crystal & case & functional & intrinsic atomic orbital charge on Cr [e] & mean intrinsic atomic orbital charge per oxo ligand [e] \\
\hline
[CrO$_{4}$]²⁻ dissolved in water & tetrahedrally coordinated, S = 0 state & ωB97M-V/SMD//B3LYP-D4 with no outer waters & 1.38 & -0.84 \\